First-principles data

Formula, System, Method, Remark, ¹⁷O QCC (C_Q) [MHz]
am-InGaZnO4, "O atom (bonded to 3 In and 1 Zn; 3.62 Å from the defect) at interstitial H (charge +1; as a hydroxyl; nearest metals Ga at 2.3 Å, In at 2.7 Å, In at 2.8 Å, Ga at 2.8 Å and In at 3.0 Å)", LAK on r2SCAN geometries, "such values missed their lab check; a learned potential made the glass; the sign means little, as η is near 1", 1.80